First-principles data

| Compound | System | Functional | Remark | Result |
|---|---|---|---|---|
| clean Ru(0001) | reaction Hf(NMe2)4 → Hf(NMe2)3* + NMe2* (Hf(NMe2)4 = tetrakis(dimethylamido)hafnium) at a full inhibitor layer of methanesulfonic acid (bound by MeSO3H → CH3SO3* + ½ H2; 5.7 per nm²), less one molecule per cell,, 1.57 nm² cell, gas at 10 Pa | transition-state theory on rev-vdW-DF2//r²SCAN+rVV10 | not checked against measurements; from a constrained structure, not a true saddle; the final products' energy is unknown; with estimated vibrations | log10 of the net rate per site in s⁻¹, ignoring competing reactions (150 °C) -51.4; log10 of the net rate per site in s⁻¹, ignoring competing reactions (250 °C) -42.8; log10 of the net rate per site in s⁻¹, ignoring competing reactions (350 °C) -37.0 |
| amorphous SiO2 with 4.1 OH per nm² | reaction O-H* + HfCl4 → O-HfCl3* + HCl at a full inhibitor layer of acetic acid (bound by AcOH + OH* → C2H3O2* + H2O; 3.4 per nm²), 1.45 nm² cell, gas at 10 Pa | transition-state theory on HSE06-D3(BJ)//r²SCAN+rVV10 | not checked against measurements; one patch of a glass that a learned potential made; the slab has a lower form; with estimated vibrations | log10 of the net rate per site in s⁻¹, ignoring competing reactions (150 °C) -2.1; log10 of the net rate per site in s⁻¹, ignoring competing reactions (250 °C) 0.1; log10 of the net rate per site in s⁻¹, ignoring competing reactions (350 °C) 0.1 |
| (110) face of tungsten with a half monolayer of atomic oxygen adsorbed in threefold hollow positions (2×1 periodicity) | reaction aniline → C6H6N* + H* (by C-H scission, on the surface's metal atoms), 1.13 nm² cell, gas at 10 Pa | transition-state theory on r²SCAN+rVV10 | this method missed its lab check on sticking probabilities; assumes that the H is carried off | log10 of the net rate per site in s⁻¹, ignoring competing reactions (150 °C) 1.7; log10 of the net rate per site in s⁻¹, ignoring competing reactions (250 °C) 2.0; log10 of the net rate per site in s⁻¹, ignoring competing reactions (350 °C) 1.5; log10 of the net rate per site in s⁻¹, ignoring competing reactions (450 °C) 1.2 |
| amorphous HfO2 with 6.7 OH/nm² | reaction BuPO3H2 → O2P(OH)Bu* + H* (by O-H scission; BuPO3H2 = butylphosphonic acid), 1.19 nm² cell, gas at 10 Pa | transition-state theory on ωB97M-V//r²SCAN+rVV10 | r2SCAN+rVV10 missed its lab check on sticking probabilities; a lower path may exist; one patch of a glass that a learned potential made; the product can fall back, so it assumes a further step that takes 1 s; with estimated vibrations | log10 of the net rate per site in s⁻¹, ignoring competing reactions (150 °C) -0.2; log10 of the net rate per site in s⁻¹, ignoring competing reactions (250 °C) -0.4; log10 of the net rate per site in s⁻¹, ignoring competing reactions (350 °C) -0.6; log10 of the net rate per site in s⁻¹, ignoring competing reactions (450 °C) -2.3 |